When Hg2STe (space group R3m) is calculated with Stillinger-Weber (force field) (remark: without LO-TO splitting), the top optical phonon is 330 cm-1.
When triclinic BeZnIBr3 (space group P1) is calculated with rVV10, the mean electron mass is 0.38 m_e.
When Pb6ZnSTe6 (space group R3m) is calculated with r2SCAN, the mean electron mass is 0.20 m_e.
When rocksalt MgSe (-1.2% uniaxial deformation along [001]) is calculated with r2SCAN, the energy relative to the unstrained cell is 1.065 meV/atom and the uniaxial stress, positive in tension is -1.395 GPa.
When orthorhombic In2Al2NP3 (space group Pmm2) (-3% uniaxial deformation along [010]) is calculated with GFN1-xTB (tight binding), the lowest optical phonon at the zone centre (negative if imaginary) is 51.59 cm⁻¹.
We ran HSE06 on tetragonal Cu4TeSe5 (space group I4/m) and found that its volume is 18.6 Å³/atom.
When tetragonal AlPS4 (space group I-4) (+1.5% biaxial strain parallel to (001)) is calculated with LDA, the calculated band gap is 2.29 eV.
When InGaTe2S (space group Cm) is calculated with HSE06+D3(BJ), the volume is 27.2 Å³/atom.
When tetragonal HfZrTa2Si2 (space group I4mm) is calculated with HSE06, the density of states within about 0.2 eV of the Fermi level is 0.326 states/eV per atom, the shear modulus (Hill average) is 77.80 GPa, the Young's modulus (Hill average) is 202.7 GPa, the elastic constant C11 is 222.1 GPa, the elastic constant C12 is 187.8 GPa and the elastic constant C13 is 94.54 GPa.
When tetragonal CsK3H4 (space group I4/mmm) (+0.8% biaxial strain parallel to (001)) is calculated with PBEsol, the energy relative to the unstrained cell is 0.305 meV/atom and the mean in-plane stress, positive in tension is 0.243 GPa.
We ran PBEsol on rhombohedral Sc2InAlN4 (space group R-3m) (remark: without LO-TO splitting) and found that its top optical phonon is 675 cm-1.
We ran PBEsol on tetragonal ZrSe (space group P4/nmm) and found that its bulk modulus is 96 GPa.